## zinc-blende BiIn (110), 9.7 Å slab
WC results
electron affinity: 3.75 eV

## Cd3S2Se (010) in Imm2, no. 44, 18.8 Å slab
r²SCAN results
electron affinity: 4.49 eV

## CuBS2 (110) in I-42d, no. 122, 5.3 Å slab
revTPSS results
electron affinity: 4.44 eV

## galena (PbS) in Fm-3m, no. 225, (001) surface plane, 14.7 Å slab
GGA-PBE results
electron affinity: 3.53 eV
experiment: PbS (Fm-3m): electron affinity = 4.6 eV (300 K)

## CuBiSeO (100) in P4/nmm, no. 129, 9.7 Å slab
r²SCAN results
electron affinity: 4.07 eV

## GeSe, sheet
HSEsol results
electron affinity: 3.26 eV

## MoW3S7Te in Cm, no. 8, 2D form, 2-layer
r2SCAN+D3(BJ) results
remark: doubtful
electron affinity: 3.69 eV

## Al2NP in R3m, (11-20) surface, 5.2 Å film
GGA-PBE results
electron affinity: 4.51 eV

## InB3P2Sb2 (11-20) in R3m, no. 160, 7.4 Å slab
GGA-PBE results
electron affinity: 4.33 eV

## LiAgCl2 (10-10) in R-3m, no. 166, 8.6 Å slab
GGA-PBE results
electron affinity: 3.94 eV

## zinc-blende AlP (110) in F-43m, no. 216, 9.7 Å slab
GGA-PBE results
electron affinity: 4.67 eV

## SnCdO3, film with its surfaces parallel to the (0001) planes, slab thickness of about 15 Å, indexed in the ordered cell, Cd atoms nearest the surface replaced with Sr
LDA results
electron affinity: 1.77 eV

## 3R-WS2 in R3m, no. 160, 2D form, 1L nanosheet
HSE06@PBE results
remark: doubtful: the step to a band edge, which was taken from another method's bands, may not hold here
electron affinity: 3.34 eV

## WMoSe4 in C2/m, sheet, 2 layers
HSE06@PBE results
electron affinity: 3.49 eV

## InGaAsSb (11-20) in P3m1, no. 156, 8.7 Å slab
MS2 results
electron affinity: 3.91 eV

## Ta2AsP, film with its surfaces parallel to the (11-20) planes, approximately 10 Å thick, with Bi on the outermost As sites
vdW-DF-cx results
electron affinity: 4.07 eV

## Pt3SSe5 in Cm, no. 8, 2D form, 2-layer
rev-vdW-DF2 results
remark: doubtful
electron affinity: 4.92 eV

## SnGeSeTe in Pmc21, no. 26, 2D form, 2-layer
HSE06@PBE results
remark: doubtful
electron affinity: 3.38 eV

## Tl4V2O7 in P-3m1, (10-10) surface, 15.8 Å film
GGA-PBE results
electron affinity: 3.03 eV

## zinc-blende SiGe (110), 7.8 Å thick hydrogen-passivated film
optB88-vdW results
electron affinity: 3.33 eV

## W5S6Se4 in Cm, sheet, 1 layer
PBE+D3(BJ) results
electron affinity: 3.56 eV

## Pb2Si3C5 in C2, (100) surface, 11.2 Å film
GGA-PBE results
electron affinity: 3.09 eV

## MgTiO3, sheet
WC results
electron affinity: 1.72 eV

## AgP2 in P21/c, (001) surface, 14.5 Å film
GGA-PBE results
electron affinity: 4.88 eV

## zinc-blende MgSe in F-43m, (110) surface, 4.2 Å film
GGA-PBEsol results
electron affinity: 3.37 eV

## Si-I (001), 8.2 Å thick hydrogen-passivated film
WC results
electron affinity: 3.76 eV

## HfZrO4 in P21/c, (001) surface, 10.8 Å film
SCAN results
electron affinity: 2.82 eV

## Sc3SbAs2Se3Te6, 2D form
GGA-PBE results
remark: doubtful
electron affinity: 5.08 eV

## AgSc2NaO4 (010) in C2/m, no. 12, 8.0 Å slab
GGA-PBEsol results
electron affinity: 2.17 eV

## zinc-blende CdTe (110), 13.8 Å slab
HSE06@PBE results
electron affinity: 3.67 eV
experiment: CdTe (F-43m): electron affinity = 4.28 eV (p-type)

## O3-type CrNaS2 (11-20), 8.8 Å slab
r2SCAN+rVV10 results
electron affinity: 4.08 eV

## GaP, (110) film, about 12 Å thick, with Sb for the outermost P
HSE06@PBE results
electron affinity: 3.63 eV